SnSb₂Se₂Te₂ (R3m), substitutional In on the Sn site, 1 in 4 by r²SCAN+rVV10 => cell length a 4.172 Å, unit-cell parameter c 41.11 Å, average distance from the dopant site to its 3 nearest neighbors 2.750 Å, change in cell volume per atom -1.385 %
Zn₆STe₅ (Cm), substitutional Ga on the Zn site (site 6 of 6), 1 in 18 by PBE => cell length a 15.92 Å, cell parameter along the b axis 4.295 Å, unit-cell parameter c 10.26 Å, average distance from the dopant site to its 4 nearest neighbors 2.779 Å, change in cell volume per atom 1.129 %
ordered GaSe₀.₅S₀.₅ (R3m) by PBE+D3(BJ) => cell length a 3.694 Å, unit-cell parameter c 23.40 Å, density 4.512 g/cm³, average nearest-neighbor distance 2.418 Å, mean interlayer distance 7.801 Å
HfTiSi4 (F222) by PBEsol => cell length a 4.902 Å, cell parameter along the b axis 8.393 Å, unit-cell parameter c 8.703 Å, density 6.284 g/cm³, average nearest-neighbor distance 2.579 Å, minimum atomic pair distance r_min 2.564 Å
ordered NbAs₀.₂₅P₀.₇₅ (Cc), substitutional S on the P site (site 2 of 3), 1 in 12 by PBE => cell length a 9.552 Å, cell parameter along the b axis 9.552 Å, unit-cell parameter c 6.228 Å, average distance from the dopant site to its 6 nearest neighbors 2.564 Å, change in cell volume per atom -0.164 %
NbTiO₄ (I4̄m2) by PBEsol => cell length a 3.903 Å, unit-cell parameter c 9.551 Å, density 4.675 g/cm³, average nearest-neighbor distance 1.988 Å, minimum atomic pair distance r_min 1.987 Å
La₃YAs₄ (I4/mmm), substitutional Sc on the Y site, 1 in 4 by LDA => cell length a 5.979 Å, unit-cell parameter c 11.91 Å, average distance from the dopant site to its 6 nearest neighbors 2.898 Å, change in cell volume per atom -0.744 %
Ta2O5 (P2/m), N substituting for O (site 1 of 3), 1 in 20 by PBE => cell length a 3.872 Å, cell parameter along the b axis 3.894 Å, unit-cell parameter c 6.929 Å, average distance from the dopant site to its 2 nearest neighbors 2.000 Å, change in cell volume per atom 0.066 %